Computed values

Calculations on fluorine incorporated in place of oxygen in an amorphous Ga-Zn-O network (Ga-to-Zn ratio of 1 to 2) (original O-site coordination: 1 Ga + 3 Zn at 1.92, 1.96, 1.99 and 2.09 Å, respectively) with r²SCAN (remark: a learned potential made the glass; not checked against measurements; one site in one model; the ion has left its site, so it's more like an interstitial near a neutral vacancy; includes a lasting rearrangement of the glass) yield an Ec − ε(1+/1-) of -0.28 eV. With r²SCAN, we obtain for H migration by the interstitial mechanism in rhombohedral LaAlO3 in R-3c (path: the lowest for long-range travel within one plane, charge -1) (remark: rough, as the host's stress is far from linear; a rival form or path lies close; it may have changed its form; not checked against measurements) a migration energy at +1% strain under uniaxial stress along [100], most favorable orientation of 1.081 eV. Calculations on Nb3Be2 in P4/mbm ((100) top surface, current in that plane and perpendicular to [001], single crystal with fully diffuse surfaces) with r2SCAN + a Boltzmann size-effect model (remark: not checked against measurements; its bulk resistivity comes from a calculation that missed its lab check) yield a thin-film resistivity at 295 K and 5 nm thickness of 60.9 μΩ cm, a thin-film resistivity at 295 K and 10 nm thickness of 54.1 μΩ cm and a thin-film resistivity at 295 K and 20 nm thickness of 50.9 μΩ cm. Calculations on the gas-phase reaction SbH2(iPr) → SbH2 + iPr with PBE0-D3(BJ) yield a Sb-C bond distance to the departing ligand in the reactant complex of 2.183 Å, a total bond order to the leaving ligand (Wiberg-Mayer analysis) of 0.93, a relaxed force constant of the cleaved bond, before cleavage of 184 N/m, a QTAIM charge of the leaving ligand in the reactant of -0.28 e and an electronic dissociation energy to unrelaxed fragments of 250 kJ/mol. Calculations on the reaction Si-O + NH3 → Si-NH2 + H-O of one molecule with one Si-O bond in non-crystalline Al2SiO5 (at one 1.66 Å bond picked as typical, with the attacked Si bonded to 4 O, and the leaving O to 1 Si and 2 Al at angles of 106° and 116° to the bond, with the molecule beside it, before it reacts) with r2SCAN+rVV10 (remark: a learned potential made the glass; other bonds change too) yield a Bader charge on the attacked Si atom of 3.23 e, a net Bader charge on the departing O of -1.67 e, a Bader effective charge of the N atom originating from the molecule of -1.44 e and a Bader charge of the transferred hydrogen of 0.50 e. With GGA-PBEsol, we obtain for the nonpolar orthorhombic Pbcn polymorph of HfO2 at an Be cation fraction of 3.12% and a compensating O-vacancy site fraction of 1.56% (fully relaxed Hf31BeO63 supercell, one special quasi-random structure) (remark: not checked against measurements) an energy relative to the polar o-phase (Pca2_1) of 60.1 meV per formula unit. With RPBE//r2SCAN+rVV10, we obtain for the reaction MeSH → SMe* + H* (by S-H scission, with the H going to the surface's N; MeSH = methanethiol) on TiN (100), bare (A = 1.16 nm² per cell) (remark: not checked against measurements) a ΔE_rxn (separated reactants → adsorbed products) of 0.10 eV. Calculations on a Ga atom (bonded to 4 O at 1.84 to 1.92 Å) in low-density non-crystalline InGaZnO4 (mass density 4.75 g/cm³) (defect-free, melt-quenched sample 5) with LAK on r2SCAN geometries (remark: such values missed their lab check; a learned potential made the glass) yield a ⁷¹Ga NMR quadrupolar coupling parameter C_Q of 25.0 MHz. With ωB97X-D3(BJ), we obtain for gaseous HfFI3 a permanent electric dipole moment (μ) of 0.47 D. Calculations on gas-phase RhO(OH)2 fragmenting into Rh(OH)2 and atomic oxygen with ωB97M-V//ωB97X-D3(BJ) (remark: not checked against measurements; unsure, as CCSD(T) disagrees) yield a bond dissociation energy (BDE) at 0 K of 3.49 eV. Calculations on the gas-phase dissociation MoO2(NMe2) → MoO(NMe2) + O with r2SCAN-D4//ωB97X-D3(BJ) (remark: not checked against measurements) yield a bond dissociation energy (BDE) at 0 K of 6.83 eV. With HSE06-D3(BJ)//r2SCAN+rVV10, we obtain for the etch step (*O)3SiF + HBr(g) → (*O)2SiBrF + *OH (HBr breaking the Si-O back bond) on α-cristobalite SiO2(101) surface with 4.9 single silanols/nm² (simulation cell of 1.63 nm²) (remark: not checked against measurements) a binding energy of the reactant to the surface (negative if bound) of -0.36 eV, an E(product) − E(separated reactants) of 0.83 eV and a product energy relative to the separated reactants at the best site found of 0.13 eV.